First-principles data

With HSE06, we obtain for a selenium atom occupying a tellurium lattice site (site 1 of 3) in W3MoS5Te3 (#156) (sublattice concentration 1/9) a calculated E_LUMO − E_HOMO of 0.051 eV.
With HSE06, we obtain for a neutral tellurium vacancy in Zr2SnSiTe2 (#115) (24-atom host supercell) a calculated E_LUMO − E_HOMO of 0.000 eV.
Calculations on a lutetium atom occupying a ruthenium lattice site in FeSi-type ruthenium monosilicide (#198) (sublattice concentration 1/16) with PBEsol yield a calculated E_LUMO − E_HOMO of 0.000 eV.
Calculations on Ga6AlAs4Sb3 (#8) with HSE06 yield a calculated E_LUMO − E_HOMO of 0.130 eV.
Calculations on a chlorine atom occupying a selenium lattice site (next to 4 Hg) in Hg2ZnSe3 (#156) (sublattice concentration 1/12) with LDA yield a calculated E_LUMO − E_HOMO of 0.000 eV.
Calculations on neutral lead on the tellurium site (site 4 of 4) in Pb5SnTe6 (#10) (24-atom host supercell) with PBEsol yield a calculated E_LUMO − E_HOMO of 0.000 eV.
Calculations on H2VSeO5 (#2) with DSH yield a calculated E_LUMO − E_HOMO of 5.206 eV and a largest single-site spin moment (m_max) of 0.893 μ_B.
With HSE06, we obtain for Bi substituting for Se in Ag3AuSe2 (I4132) (12.5% Bi) a calculated E_LUMO − E_HOMO of 0.000 eV.